Simulation summary

When Ag2PbSnBr6 (R-3, rhombohedral) is calculated with r2SCAN shifted to the HSE06 gap+SOC, the refractive index at long wavelengths is 2.33, the electronic permittivity is 5.44, the refractive index at 589 nm is 2.60, the birefringence at long wavelengths is 0.044, the birefringence at 589 nm is 0.052 and the onset of direct absorption at 1 per μm is 2.27 eV. We ran DFT-r2SCAN on Ti3Ni2IrAl3 (P-62m) and found that its mean interband ε2 from 800 to 2500 nm is 29. We ran r2SCAN+rVV10 on Tl2ZnSiSe4 (I-42m) and found that its theoretical least direct gap is 0.82 eV and its theoretical band gap with spin-orbit coupling is 0.57 eV. We ran DFT-r2SCAN on YScPd2Ga2 (P-3m1, trigonal) and found that its nearest neighbours (Pd–Ga) is 2.55 Å, its nearest neighbours (Sc–Pd) is 2.92 Å and its nearest neighbours (Y–Ga) is 3.16 Å.